First-principles data

When the substitutional W-Cl pair (both on Cu sites) in cubic Cu in Fm-3m (108-site supercell, pair separation 2.47 Å, lattice-site separation 2.53 Å, 4 common host neighbors) is calculated with DFT-r2SCAN, the nearest Cl–Cu separation is 2.54 Å and the offset Δr(Cl) from the lattice site is 0.06 Å.